Calculated properties

formula & symmetry & theory & remark & energy of mixing from ZrTiO4 and ZrHfO4 in the Cmmm structure [meV/atom] \\
\hline
orthorhombic Zr2HfTiO8 & #71 & LDA+U & doubtful: it includes the strain energy of another functional's geometry & 2.774 \\